[r²SCAN+SOC] HfRh4In2Si in P4/mmm, -1% biaxial strain in the (001) plane: DOS near EF (about ±0.2 eV) = 0.428 states/eV per atom, E_strained − E_unstrained = 1.967 meV atom⁻¹, average in-plane stress (σxx + σyy)/2 (tensile > 0) = -2.023 GPa
[AM05] Mg2TlAl2 in P2/m, No. 10 (remark: doubtful): DOS near EF (about ±0.2 eV) = 0.352 states/eV per atom
[LDA+SOC] Cu2CoAl3 in P4/mmm: DOS near EF (about ±0.2 eV) = 0.411 states/eV per atom, maximum spin magnetic moment on a single atom = 0.227 μ_B, maximum on-site orbital magnetic moment (absolute value) = 0.011 μ_B
[optB88-vdW] 1T-titanium(IV) telluride: DOS near EF (about ±0.2 eV) = 0.501 states/eV per atom, average band velocity magnitude at EF = 3.561 10⁵ m/s
[DFT (LDA)] Ta7Fe in I4/mmm: DOS near EF (about ±0.2 eV) = 0.923 states/eV per atom
[DFT (LDA)] In4SbSe3 in I4/mmm, No. 139, -1% (001) biaxial strain: DOS near EF (about ±0.2 eV) = 0.373 states/eV per atom
[r²SCAN+SOC] Hf2Sn in I4/mmm, No. 139, +3% (001) biaxial strain (remark: doubtful: the average over energy may be far from the value at the Fermi level itself, and can even change the other way): DOS near EF (about ±0.2 eV) = 0.489 states/eV per atom
[DFT-PBEsol] Zr2AgNiCu2In2 in P-4m2: DOS near EF (about ±0.2 eV) = 0.258 states/eV per atom
[rVV10] AsS in C2/m: DOS near EF (about ±0.2 eV) = 0.091 states/eV per atom
[DFT-r2SCAN] YTiMoIr2 in I-4m2, No. 119: DOS near EF (about ±0.2 eV) = 0.654 states/eV per atom
[DFT-r2SCAN] PdAgZnAl in F-43m, No. 216: DOS near EF (about ±0.2 eV) = 0.260 states/eV per atom, average band velocity magnitude at EF = 12.75 10⁵ m/s, G_Hill = 39.46 GPa, VRH-averaged elastic modulus E = 108.1 GPa, C11 = 157.4 GPa, C12 = 129.5 GPa
[r²SCAN+SOC] TiMnFePt in Pmmm, No. 47 (remark: doubtful): DOS near EF (about ±0.2 eV) = 0.519 states/eV per atom, maximum spin magnetic moment on a single atom = 3.446 μ_B, maximum on-site orbital magnetic moment (absolute value) = 0.052 μ_B